First-principles data

Task: estimate the HSE06 ΔSCF on r2SCAN geometries result for a Zn atom (with a share of the trapped electrons; neighbours O at 1.94, 2.01 and 2.03 Å; nearest metal In at 2.53 Å; 4.33 Å from the defect) at interstitial H (charge -1; as a hydroxyl; nearest metals Zn at 2.6 Å, In at 2.7 Å, In at 2.7 Å, Zn at 2.9 Å and In at 2.9 Å) in amorphous indium gallium zinc oxide with an atomic ratio of In:Ga:Zn = 2:1:2 (remark: not checked against measurements; a learned potential made the glass; it may ionize in a larger cell; metals trap two of the electrons, and in HSE06 such forms are almost never as stable as charge +1; without the cell's charged background, about 0.2 eV higher per unit of positive charge).
Answer: core-level Zn 2p binding-energy shift (relative to its element's mean in the defect-free film) -0.69 eV

Task: estimate the HSE06-D3(BJ)//r2SCAN+rVV10 result for the reaction SnH4(g) + H* → SnH3* + H2(g) (exchange with a surface group; the molecule's Sn atom gives one of its own H atoms to the leaving group, and takes the surface's) at a surface Si atom on H-covered Si(001)-2×1 (2.36 nm² supercell) (remark: not checked against measurements).
Answer: activation barrier (from the adsorbed state) 2.12 eV, transition-state energy (relative to the separated reactants) 1.75 eV, reverse barrier (from the adsorbed products) 2.41 eV and overall barrier (largest rise from any state to a later one, desorption included) 2.12 eV